Computed values

Compound & Case & Theory & Remark & Indium-115 quadrupolar coupling C_Q [MHz] & Asymmetry parameter η of the electric field gradient tensor \\
\hline
amorphous InGaZnO4 & In atom (with a share of the trapped electrons; neighbours O at 2.07, 2.19, 2.33 and 2.43 Å; nearest metal In at 2.92 Å; 2.65 Å from the defect) at interstitial H (charge -1; as a hydroxyl; nearest metals Zn at 2.4 Å, Ga at 2.6 Å, In at 2.6 Å, In at 2.9 Å and Zn at 3.2 Å) & LAK on r2SCAN geometries & such values missed their lab check, which had only other elements; a learned potential made the glass; it may ionize in a larger cell; metals trap two of the electrons, and in HSE06 such forms are almost never as stable as charge +1; includes a lasting rearrangement of the glass & -353 & 0.27 \\